According to HSE06 ΔSCF on r2SCAN+rVV10 geometries, a surface O atom (bonded to Ge, and to Ti of the adsorbate; level with the adsorbate-free surface's top heavy atom) beside the adsorbed product of the step O-H* + Ti(NMe2)4 → O-Ti(NMe2)3* + HNMe2 on Ge(100)-2×1 surface saturated with H–Ge–Ge–OH dimers, all oriented the same way within a row (coverage 0.78 × 10¹⁴ cm⁻²) (remark: its lab check passed, but had no case like this; the product may have lower forms) has an EB(O 1s) (adsorbate-free surface E_vac = 0, calibrated to one experimental line) of 534.75 eV. At the ωB97M-V/SMD//B3LYP-D4 level, HF-assisted peracetic acid oxidation of the Si–H bond in Si(SiH₃)₂(OH)-H in water (Si cluster model) (3 extra explicit H2O, preassociated etchant at 1 mol/L, multistep oxidation) (remark: this method missed its lab check; in ωB97M-V/SMD it lies below a neighboring minimum, so is no barrier from that side) shows a free energy of TS1 (Si–O formation with H transfer) relative to the isolated reactants at 25 °C of 57.0 kJ/mol. According to HSE06 on r2SCAN geometries, an In atom (with a share of the trapped electrons; neighbours O at 2.06, 2.13, 2.25 and 2.27 Å; nearest metal Zn at 3.18 Å; 1.96 Å from the defect) at an O vacancy with one H 3.2 Å away (charge -1; as H on metal; the missing O was bonded to 1 In, 1 Ga and 1 Zn; the metals nearest to the vacant site are In at 1.7 Å, In at 2.0 Å, In at 2.3 Å, Zn at 2.3 Å and Zn at 3.7 Å) in non-crystalline In–Ga–Zn oxide with [In]:[Ga]:[Zn] = 5:1:6 (remark: such values missed their lab check, which had only other elements; a learned potential made the glass; the structure isn't a minimum in HSE06; metals trap two of the electrons, and in HSE06 such forms are almost never as stable as charge +1) has a C_Q(¹¹⁵In) of 259 MHz and an electric field gradient asymmetry parameter of 0.56. According to LAK on r2SCAN geometries, a Zn atom (bonded to 4 O; 1.88 Å from the defect) at an O vacancy with one H 6.8 Å away (charge +1; as H on metal; the missing O was bonded to 2 In, 1 Ga and 1 Zn; the metals nearest to the vacant site are Zn at 1.9 Å, In at 1.9 Å, Ga at 2.3 Å, In at 2.5 Å and In at 3.4 Å) in amorphous In-Ga-Zn oxide (In:Ga:Zn = 3:2:1) (remark: such values missed their lab check; a learned potential made the glass; includes a lasting rearrangement of the glass) has a QCC C_Q for Zn-67 of 30.3 MHz. According to r2SCAN on HSE06 geometries, an arsenic–beryllium defect pair (As_{C}–Be_{C}) in C (Fd3̄m) (charge 0, spin 1/2, about C3v symmetry, nucleus: As with 3 C at 1.80 Å and 1 Be at 1.89 Å, part of the defect and with the most spin) (remark: the isotropic part lacks core polarization; in a test radical the isotropic part was over 25% off the all-electron value) has a Fermi contact hyperfine constant of ⁷⁵As of 1531 MHz and a ⁷⁵As anisotropic HFCC (A∥ − A_iso)/2 of 118 MHz. At the r2SCAN+rVV10 level, a VN(001)/P4mm-PbTiO₃(001)/VN(001) capacitor under short-circuit boundary conditions (16 cation planes thick, ending in TiO2 below and PbO above, rock-salt VN strained to fit the film, abrupt single-domain model, polarized toward the top interface) (remark: not checked against measurements; the electrode is strained by up to 5.3%; carriers spilled into the film in r2SCAN+rVV10, so barriers and fields reflect a pinned band edge, not the interface) shows an out-of-plane polarisation at the film centre normalised to the bulk value of 98 %. At the r2SCAN+rVV10 level, the band of the bend of NH bonded to two Si (the higher in wavenumber of 2 such; 2 modes per cell) at the reacting site after the step N-H* + N-Hf(NH2)3* → (N)2Hf(NH2)2* + NH3 (earlier: HfCl4 binds at N-H and loses Cl as HCl, then NH3 replaces the grafted group's Cl with NH2, releasing HCl (three times)) on NH₂/NH-terminated β-Si₃N₄(0001) (6.0 NH₂ nm⁻², 6.0 NH nm⁻²) (computational cell 1.5 nm² in area) (remark: not checked against measurements; the product may have lower forms) shows an absolute IR intensity A per cell (E-field perpendicular to the surface) of 13 km/mol. According to HSE06 on r2SCAN geometries, the O atom (of those within 4 Å) whose 1s level changes most at an O vacancy (charge +2) in non-crystalline In–Ga–Zn oxide with [In]:[Ga]:[Zn] = 2:3:1 (remark: such values missed their lab check; a learned potential made the glass; some sites include a lasting rearrangement of the glass) has an average absolute ¹⁷O quadrupole coupling constant C_Q for the 7 sites where O is bonded to 1 In and 2 Ga of 5.13 MHz and a mean abs(C_Q) of ¹⁷O over 4 sites coordinated by 1 In, 2 Ga and 1 Zn of 2.80 MHz. At the binary-encounter-Bethe (BEB) theory on G0W0 levels//ωB97X-D3(BJ) level, gaseous SnHCl (name: chlorohydridotin) (remark: this method missed its lab check) shows a peak total electron-impact ionisation cross-section of 8.69 Å². According to HISS + one-dimensional multiphonon theory with HSE06 coupling, a gold–carbon defect pair (Au_{Si}–Cᵢ) in Si (spin magnetic moments of 1 and 0 μB in charge states 0 and -1, respectively) (remark: the spin is unsure; the same atoms are lower as another defect; may be a broken-symmetry spin state; from an extrapolated curve; other routes probably dominate; such values missed their lab check badly, and real capture can be far faster) has an electron capture cross section by direct multiphonon emission at 300 K for the defect in charge state 0 of 1.7e-24 cm². According to LAK on r2SCAN geometries, the F-43m InP host with scandium incorporated at 3.12% of the indium lattice positions (6.1×10²⁰ cm⁻³) (periodic impurity array (q = 0), undoped r2SCAN+rVV10 latt. params., w/o SOC) (remark: not checked against measurements) has an average energy above the valence band maximum of the Sc d level in the conduction band of 2.48 eV, a conduction-band Sc d-level bottom (VBM set to zero) of 2.29 eV, an energy above the valence band edge of the top of the Sc d level in the conduction band of 2.74 eV, a Sc d-level filling in the conduction band of 0.0 % and a Sc character of the Sc d level in the conduction band of 54 %. According to HSE06 hybrid DFT, a strontium–tantalum defect pair (Sr_{Hf}–Ta_{Hf}) in polar orthorhombic HfO₂ (Pca2₁) (ground-state configuration in each charge state) (remark: the supercell may bias an open shell's anisotropy; not checked against measurements) has a formation energy change ΔE_form at the VBM for defect charge -2 and a -1.5% hydrostatic change in cell volume of 284 meV, a formation energy change ΔE_form at the VBM for defect charge -2 and a +1.5% hydrostatic change in cell volume of -269 meV, a formation energy at -2% (001) biaxial strain relative to the unstrained crystal, charge state -2, Fermi level at the valence band maximum of 392 meV, a formation energy at +2% (001) biaxial strain relative to the unstrained crystal, charge state -2, Fermi level at the valence band maximum of -439 meV, a ΔE^f (q = -2, EF = Ev, σ ∥ [100], ε = -1%) of 16 meV and a ΔE^f (q = -2, EF = Ev, σ ∥ [100], ε = +1%) of -18 meV. At the ωB97X-D3(BJ) level, the homogeneous gas reaction in which Sn(CH₃)₄ and BH₃ swap ligands to yield SnH(CH₃)₃ and BH₂CH₃ shows a reacting Sn-C bond length in reactant 1 of 2.14 Å, a Mayer bond index for the Sn-C bond that reacts in the first reactant of 1.02, a Hirshfeld charge q_Sn in reactant 1 of 0.52 e, a second reactant's reacting B–H bond length of 1.20 Å, a MBO(B–H) for the reacting bond in the second reactant of 0.98 and a Hirshfeld charge of the boron atom in the second reactant of 0.18 e. At the r2SCAN meta-GGA level, an interstitial argon atom (Arᵢ) in RuO₂ (P4₂/mnm) (argon in its most stable position, adjacent to 7 O and 1 Ru, with off-site displacement of host Ru) (remark: run without spin, though r2SCAN would give the crystal moments; rough, from a coarse k-mesh) shows a relaxation volume ΔV_rel of 21.8 Å³. At the PBEsol on HSE06 geometries level, a fluorine–silicon defect pair (F_{O}–Si_{Hf}) in ordered Hf₀.₅Zr₀.₅O₂ (Pc) (polar orthorhombic phase, Hf and Zr in alternate (001) planes, charge 0, spin 1/2, on the O site with 2 Hf and 1 Zr at a mean 2.11 Å, about C1 symmetry, nucleus: Hf with 7 O at 2.03 to 2.26 Å, 3.39 Å from the atom with the most spin) (remark: this charge is never the stable one) shows a Voronoi spin population of the atom of 0.011 electrons. At the r2SCAN meta-GGA level, a regular O atom (as a self-trapping site) near the interface of amorphous HfO2 on amorphous SiO2 (4.6 Å into the amorphous HfO2 from interface 2, at a site bonded to 2 Hf, Fermi level at the VBM of amorphous HfO2) (remark: one site in one model; not checked against measurements) shows a formation energy from the neutral site as built, charge 0 of 0.00 eV. According to r2SCAN ΔSCF on r2SCAN+rVV10 geometries, a Co atom (in C12H10Co2O6; bonded to 5 C, and to Al of the surface) of reacted dicobalt hexacarbonyl tert-butylacetylene (rearranged) on clean (101̄0) surface of AlN (coverage 0.59 × 10¹⁴ cm⁻²) (remark: its lab check passed, but had no case like this; its calibration, in a metal, may not carry over; other products may be lower; less sure, as electrons probably drifted into a level that the hole pulls down; less sure for a transition metal in a compound) has an EB(Co 2p3/2) (adsorbate-free surface E_vac = 0, calibrated to one experimental line) of 785.84 eV. According to r2SCAN molecular dynamics, a knocked-on arsenic atom in AlAs (F4̄3m) (E_PKA = 32.6 eV, one run, T = 0 K, 144 atoms, CN = 4 (Al), initial velocity ≈3° off [110] and 33° off the PKA→bonded neighbor vector, impact parameter b = 0.2 Å to As 4.0 Å ahead) has an elapsed time t at peak PE of 190.7 fs, a PKA displacement at the potential energy maximum of 4.97 Å, a d_min(Al–Al) reached in the cell of 1.98 Å, a minimum Al–As distance reached in the cell of 1.79 Å and a d_min(As–As) reached in the cell of 1.72 Å. At the r2SCAN molecular dynamics level, one impact of a neutral 4 eV Xe atom on uncovered Pt(111) substrate (45° off-normal incidence, aimed along a line 0.89 Å from one top-layer Pt atom and 1.11 Å from another, substrate temperature 0 K, depths relative to the highest substrate atom, negative above it) (remark: one trajectory, not a mean) shows a kinetic energy of the target slab 400.4 fs into the simulation of 0.77 eV. According to HISS, N on O's site near the interface of amorphous HfO2 on amorphous In3GaZn2O8 (0.5 Å into the amorphous HfO2 from interface 1, at a site bonded to 2 Hf + 1 In + 1 Zn, Fermi level at the VBM of amorphous In3GaZn2O8, against N2 molecules and O2 molecules) (remark: one site in one model; not converged with the cell's size; not checked against measurements) has a formation energy of the +2 charge state of 1.38 eV. At the HSE06 hybrid DFT level, O interstitial near the amorphous SiO₂/amorphous InGaZnO₄ interface (within amorphous InGaZnO₄ at 5.7 Å from interface 1, bonding changes from 1 In + 1 O + 1 Zn at charge +2 to 2 Ga + 1 In + 1 Zn at charge -2) (remark: one site in one model; a metastable level; the defect moves or rebonds away from this site; its depth differs with its charge; this method missed its lab check) shows an E(+1/0) − EV, with EV of amorphous InGaZnO₄ of 1.12 eV, a CTL (+1/0) depth below the a-InGaZnO₄ CBM of 1.50 eV, an E(+1/0) − EV, with EV of amorphous SiO₂ of 2.30 eV and a CTL (+1/0) depth below the a-SiO₂ CBM of 5.17 eV. According to HSE06 hybrid DFT, a magnesium–hydrogen defect pair (Mg_{Ga}–Hᵢ) in GaP (charge -1, spin 1/2, about Cs symmetry, nucleus: Mg with 1 H at 2.13 Å and 4 P at 2.44 to 2.49 Å, part of the defect, 3.92 Å from the atom with the most spin) (remark: this charge is never the stable one; the isotropic part lacks core polarization) has a smallest-magnitude principal value of the ²⁵Mg hyperfine tensor of -6.43 MHz, a magnesium-25 hyperfine interaction along the principal axis of second-strongest coupling of -6.43 MHz and a largest-magnitude principal value of the ²⁵Mg hyperfine tensor of -7.94 MHz. According to HSE06 hybrid DFT, a near-interfacial V_O center in the Al₂O₃ (amorphous)/β-Ga₂O₃(2̄01) stack (1.4 Å into the amorphous Al2O3 from interface 1, total charge +2, reaction: H in the O vacancy + H on a nearby anion → the vacancy + H2) (remark: one path at one site in one model; not checked against measurements) has a barrier for the forward reaction of 1.24 eV, a barrier height for the reverse reaction of 0.51 eV and an energy difference between final and initial states, E_f − Ei of 0.73 eV. At the r2SCAN meta-GGA level, an O atom (bonded to 1 In, 1 Ga and 1 Zn; 2.86 Å from the defect) at an O vacancy with one H 2.9 Å away (charge -1; as H on metal; the missing O was bonded to 3 In; the metals nearest to the vacant site are In at 1.9 Å, In at 1.9 Å, In at 2.0 Å, Zn at 2.9 Å and Ga at 3.5 Å) in melt-quenched amorphous InGaZnO₄ (quench rate 3 K/ps) (remark: not checked against measurements; a learned potential made the glass; metals trap two of the electrons, and in HSE06 such forms are almost never as stable as charge +1; includes a lasting rearrangement of the glass; without the cell's charged background, about 0.2 eV higher per unit of positive charge; with the core hole its sign may differ) shows an O 1s binding energy shift in the initial-state approximation, relative to the O mean in the pristine film of -0.30 eV and an initial-state contribution to the O 1s binding energy shift, referenced to the same atom with no defect present of 0.10 eV. According to RPBE, a regular Ge-O bond near the interface of Al2O3 on Ge(001) (0.1 Å into the amorphous Al2O3 from interface 1, the upper (001) face of Ge against Al2O3, total charge 0, reaction: Ge-O + H2 → Ge-H + H-O) (remark: one path at one site in one model; not checked against measurements) has a barrier for the forward reaction of 1.02 eV, a barrier height for the reverse reaction of 0.45 eV and an energy difference between final and initial states, E_f − Ei of 0.57 eV. At the transition-state theory with Eckart tunneling on r2SCAN-D4//ωB97X-D3(BJ) level, the gas-phase protolysis Si(OCH3)2(OH)2 + H2O → Si(OCH3)(OH)3 + CH3OH (remark: the same calculation in ωB97M-V missed its lab check on rates) shows a log10(k∞/cm³ molecule⁻¹ s⁻¹) at 100 °C of -24.6, a log10(k∞/cm³ molecule⁻¹ s⁻¹) at 200 °C of -22.6, a log10(k∞/cm³ molecule⁻¹ s⁻¹) at 300 °C of -21.2 and a log10(k∞/cm³ molecule⁻¹ s⁻¹) at 400 °C of -20.2. At the HSE06 ΔSCF on r2SCAN+rVV10 geometries level, a surface O atom (bonded to 3 Zr, and to Ti of the adsorbate; 0.9 Å below the adsorbate-free surface's top heavy atom) beside intact adsorbed Ti(NMe2)4 on hydroxylated m-ZrO₂(1̄11) at a bridging OH coverage of 4.5 nm⁻² (coverage 0.75 × 10¹⁴ cm⁻²) (remark: its lab check passed, but had no case like this; a bond of the surface opens) shows an EB(O 1s) (adsorbate-free surface E_vac = 0, calibrated to one experimental line) of 534.18 eV and an O 1s core-level shift with respect to the substrate line of -0.46 eV. At the HSE06 band edges on the r2SCAN+rVV10 line-up level, a shorted capacitor of tetragonal (P4mm) KNbO3 (001) between TiN(001) electrodes (16 cation planes thick, ending in NbO2 below and KO above, rock-salt TiN strained to fit the film, started as one domain, polarized away from the top interface) (remark: this method missed its lab check; the electrode is strained by up to 6.0%; sensitive to the k-mesh; carriers spilled into the film in r2SCAN+rVV10, so barriers and fields reflect a pinned band edge, not the interface) shows an electron barrier height for polarization directed away from the interface of -0.18 eV, a conduction-band offset from the electrode Fermi level (P toward the interface) of -0.09 eV, a Φp (P pointing away from the interface) of 3.09 eV and a hole Schottky barrier height with polarization pointing toward the interface of 3.00 eV. At the HSE06-D3(BJ)//r2SCAN+rVV10 level, the ligand transfer F* + SnCl4 → Cl* + SnFCl3, which hands Cl to a top In atom (originally bonded to 3 O and 3 F) on fluorinated (111) facet of bixbyite In₂O₃ carrying 3.4 F per square nanometre (periodic surface cell, 1.78 nm² in area) (remark: r2SCAN+rVV10 missed its lab check on barriers; a higher saddle may lie on the way; the barrier may be largely the molecule's release from another site; the reagent may bind far more strongly at the surface's O) shows an activation energy from the adsorbed state of 1.30 eV and a maximum energy climb along the path through desorption, from any state to a later one of 1.92 eV. According to LAK ΔSCF on r2SCAN geometries, an O atom (bonded to 1 Ti at 1.98 Å and 2 Hf at 2.02 to 2.06 Å; 4.1 Å from the defect's centre; 2.0 Å into the amorphous HfO2 from the electrode's outer plane) at O on C's site (2.0 Å into the electrode from the electrode's outer plane) in a stack of amorphous HfO₂ capacitor with Ti₃AlC(001) electrodes (remark: atoms' shifts narrowly missed their lab check; one small model of the interface; the stack's own moments are left out; the shift's zero is unsure by a few tenths of an eV) has a ΔBE(O 1s) vs. the defect-free a-HfO₂ average at 3–5.5 Å from the metal of -0.53 eV. According to DD-PBE0 on HSE06 geometries, an interstitial gold atom (Auᵢ) in GaN (charge +2, spin 1/2, about Cs symmetry, nucleus: N with 4 Ga at 1.92 to 1.95 Å, 2.91 Å from the atom with the most spin, mean of 2 alike) has a ¹⁴N Fermi contact hyperfine constant of 3.60 MHz, a dipolar hyperfine coupling T of ¹⁴N (A∥ = A_iso + 2T) of 1.88 MHz and a Voronoi spin population of the atom of 0.032 electrons. At the r2SCAN+rVV10 level, one Se atom on free-standing graphene with a 21.8° tilt boundary of pentagons and heptagons (at the transition state for passing through) (remark: bonds of the sheet break open; within the noise) shows a harmonic wave number of the guest with the sheet clamped, 3rd highest mode, imaginary as negative of -84 cm⁻¹.